Formula  Space group  Theory  Result
Se2Ti3  I4/mmm, tetragonal  r2SCAN+rVV10  CIELAB lightness L* 69; CIELAB red-green coordinate a* 3; colour coordinate b* 1; CIELAB chroma C* 3
AgBiOSe  P4/nmm  DFT-r2SCAN  VB1–VB2 splitting 0.44 eV
Cl6FeK2Na  Fm-3m, cubic  DFT-HSE06  theoretical minimum direct energy gap 3.05 eV
Br2Zr  R3m, rhombohedral  DFT-HSE06  theoretical band gap 1.1 eV